- monoclinic ordered PdGe0.4Si0.6 (space group C2/m): LDA mean density of states in a window of roughly ±0.2 eV centred on EF 0.339 states/eV per atom
- B2 PtAl (space group Pm-3m), +1.5% biaxial strain in the (001) plane, other dimensions held: PBE frequency of the lowest Γ-point optical mode (negative values denote imaginary frequencies) 187.7 cm^-1
- hexagonal hafnium diboride: vdW-DF-cx mean density of states in a window of roughly ±0.2 eV centred on EF 0.099 states/eV per atom
- trigonal Ti3Cr3Al2C4 (space group P3m1): PET-OMat-S (machine-learned potential) bulk modulus 166 GPa